Simulation summary

Hf5Ru4Ir (P4/mmm)
functional: r²SCAN
Hf 5d PDOS at EF (states/eV/Hf atom): 0.23
Ru 4d PDOS at EF (states/eV/Ru atom): 0.27
Ir 5d PDOS at EF (states/eV/Ir atom): 0.46

NbPd₂Pt₉ (No. 123)
functional: r²SCAN
4d-projected electron count per Nb site in the occupied bands: 4.0
Nb 4d-band center vs. EF (occupied states): -4.04 eV
4d-projected electron count per Pd site in the occupied bands: 9.3
Pd 4d-band center vs. EF (occupied states): -2.70 eV
5d-projected electron count per Pt site in the occupied bands: 8.9
Pt 5d-band center vs. EF (occupied states): -3.52 eV

As₃Sb₂TeY₆ (No. 12)
functional: r²SCAN+rVV10
nearest-neighbour Y–As distance: 2.88 Å
nearest-neighbour Y–Sb distance: 3.05 Å
nearest-neighbour Y–Te distance: 3.11 Å

Fe₁₀LaSi₂ (No. 71)
functional: r²SCAN
μ_La: -0.28 Bohr magnetons
μ_Si: -0.11 Bohr magnetons

spinel Cr₂CuS₄
functional: r²SCAN
C11: 149 GPa
C12: 71.7 GPa
C44: 44.9 GPa

Al₃Cu₂Sr₂ (No. 12)
functional: r²SCAN
CIELAB lightness L*: 78
CIELAB red-green coordinate a*: 2
CIELAB b*: 1
chroma C*: 2

Rb2PbZnI6 (R3)
functional: r²SCAN+rVV10
calculated smallest valence-to-conduction band separation at the same k-point: 2.65 eV
calculated energy gap including spin-orbit interaction: 2.29 eV

Ba₂CuGe₃Pd₄ (No. 115)
functional: r²SCAN
E_f: -0.59 eV per atom